Calculated properties

Within GLLB-SC, rock-salt ZnO (Fm-3m) (-0.8% biaxial strain in the (001) plane) (remark: doubtful) is found to have a harmonic average of the effective mass of holes over crystal directions of 0.866 m₀. When unstrained ZnO (wurtzite, P63mc) is measured, the hole mass is 0.59 m_e.

CuAlGaSe4 (copper aluminum gallium selenide) (I-4) was studied in PET-MAD-S 1.6 (machine-learned potential), where its C44 equals 26.06 GPa, its Poisson's ratio νH in the Hill approximation equals 0.302, its aggregate compressional wave velocity VP equals 3.725 km s⁻¹, its transverse sound velocity vt of the polycrystalline aggregate equals 1.983 km s⁻¹ and its ΘD (elastic) equals 229.9 K.

Within revPBE, HfTaC2 (hafnium tantalum carbide) (P4/mmm) is found to have a DOS near EF (about ±0.2 eV) of 0.271 states/eV per atom.

Within HSE06, Sn2OF2 (C2/m) (+1.6% biaxial strain in (100), no Poisson relaxation) is found to have a calculated direct band gap of 3.598 eV.